First-principles data

Task: estimate the PBEsol on rescaled r2SCAN geometries result for the V_Ti–Ar complex in tetragonal TiAlN₂ in No. 141 (Ar next to 6 N, 7 Ti and 5 Al, with one Al shifted from its own site onto an Ti site) (remark: not checked against measurements; the small cell strains the interstitial, raising its energy; the lone vacancy reconstructs, with one Al atom moved from its own site to a site of Ti).
Answer: binding energy of interstitial Ar to the vacancy (positive if they attract, without zero-point energy) 5.04 eV and binding energy of interstitial Ar to the vacancy (positive if they attract, with zero-point energy from r2SCAN) 5.04 eV

Q: What does PBEsol on rescaled r2SCAN geometries give for Ar trapped at a vacancy of Al in TiAl3 in I4/mmm (the lowest of the inequivalent Al sites, Ar next to 4 Ti and 8 Al) (remark: not checked against measurements; the lowest interstitial has a host atom off its site, which may take a high barrier to reach; in the undisturbed crystal it would dissolve less, bind to vacancies much more strongly and perhaps move faster)?
A: The binding energy of interstitial Ar to the vacancy (positive if they attract, without zero-point energy) is 4.81 eV and the binding energy of interstitial Ar to the vacancy (positive if they attract, with zero-point energy from r2SCAN) is 4.81 eV.